DFT results

| Crystal | System | Method | Remark | Result |
|---|---|---|---|---|
| CH3NH adsorbed on Si-terminated TaSi2(10-12) | - | rev-vdW-DF2 | - | net Bader charge on the adsorbate -0.70 e; work function change on adsorption (one adsorbate per 1.53 nm²) -0.48 eV; highest harmonic wavenumber of the adsorbate 3324 cm-1 |
| CO2/Mo(110), clean surface | molecular adsorption, coverage 0.89 nm⁻² | r2SCAN+rVV10 | at best metastable, as a reacted form is lower in r2SCAN+rVV10 | net Bader charge on the adsorbate -1.53 e; work function change on adsorption 0.20 eV |
| MoH2Cp adsorbed on Mo/N-terminated β-Mo2N(001) | - | rev-vdW-DF2 | - | net Bader charge on the adsorbate -0.41 e; work function change on adsorption (one adsorbate per 1.08 nm²) -0.31 eV; highest harmonic wavenumber of the adsorbate 3157 cm-1 |
| substrate-free MoS2 monolayer with sulfur vacancies on 1/16 of its top-face S sites and adsorbed XeF2 | molecular adsorption, coverage 0.72 nm⁻² | r2SCAN+rVV10 | at best metastable, as a reacted form is lower in r2SCAN+rVV10 | net Bader charge on the adsorbate -0.03 e; vacuum level shift on adsorption -0.05 eV |
| HCOOH adsorbed on the α-quartz SiO2 (0001) surface (9.7 geminal silanols nm⁻²) | molecular adsorption, coverage 0.70 nm⁻² | r2SCAN+rVV10 | - | net Bader charge on the adsorbate 0.00 e; vacuum level shift on adsorption -0.53 eV |
| Ti(CH2) adsorbate on the silicon-terminated (111) face of TiSi2 in the C54 structure | - | rev-vdW-DF2 | - | net Bader charge on the adsorbate -0.17 e; work function change on adsorption (one adsorbate per 1.36 nm²) -0.34 eV; highest harmonic wavenumber of the adsorbate 2893 cm-1 |
| NH3 adsorbed at the bare (1-102) face of α-Al2O3 | molecular adsorption, coverage 0.82 nm⁻² | r2SCAN+rVV10 | - | net Bader charge on the adsorbate 0.01 e; vacuum level shift on adsorption -0.67 eV |
| Ru(CO)2 adsorbed on Ru(10-15) | - | rev-vdW-DF2 | - | net Bader charge on the adsorbate -0.63 e; work function change on adsorption (one adsorbate per 1.35 nm²) 0.49 eV; highest harmonic wavenumber of the adsorbate 1771 cm-1 |